Computed values

compound, space group, case, theory, remark, substitutional energy [eV]
4H-tin disulfide, -, "Sc-for-Sn substitution, 1/8 substitution", SCAN+rVV10, doubtful: it includes the strain energy of another functional's geometry, -2.66
Sc2S, P63mc, "N substituting for S, 1 in 8", WC, doubtful: it includes the strain energy of another functional's geometry, -0.12
dinickel germanide, P63/mmc, "Cd-for-Ge substitution, 1/12 substitution", r2SCAN, -, 1.15
Na2TlInS4, P2/m, "Hg substituting for Tl, 1 in 4", r2SCAN, -, 1.18
Sr4In2N, I41/amd, "P substituting for N, 1 in 4", PBEsol, -, 0.48
GeSi7, P-4m2, "Sb substituting for Ge, 1 in 4", PET-MAD-S 1.6 (machine-learned potential), -, 0.72
B20 cobalt monosilicide, P213, "Nb-for-Si substitution, 1/16 substitution", r²SCAN+rVV10, -, 1.73
CdSbP, C2, "Bi substituting for Sb, 1 in 8", PBEsol, -, 0.20
Mg6CdZnO8, Cmmm, "Cu-for-Mg substitution (site 2 of 2), 1/12 substitution", HSE06, -, 4.51
fcc gold, -, "Zr substitutional, 1/27 substitution", vdW-DF2, doubtful: it includes the strain energy of another functional's geometry, -1.37
ZrGe2Si3N8, Imm2, "As-for-N substitution (next to 1 Ge and 3 Si), 1/16 substitution", LDA, doubtful: it includes the strain energy of another functional's geometry, 4.12
Sb4Te3, C2/m, "Pb-for-Sb substitution (site 4 of 4), 1/24 substitution", PET-OMat-S+D3(BJ) (machine-learned potential), -, -0.60